DFT results

| Compound | Case | Method | Distance between the Cu–Cu neighbours stretched most by the load at 0% strain [angstrom] | Radius of the largest empty sphere between nuclei at 0% strain [angstrom] |
|---|---|---|---|---|
| substitutionally Cl-doped Σ5 (310)[001] symmetric tilt GB in fcc Cu | boundary decorated with one Cl atom per 0.20 nm², elongated along its normal at 0 K with the cross-section held fixed, bicrystal cell of 40 sites, smallest width 3.6 Å, interboundary distance 12 Å, strain computed from the undecorated bicrystal's length | DFT-r2SCAN | 2.66 | 1.9 |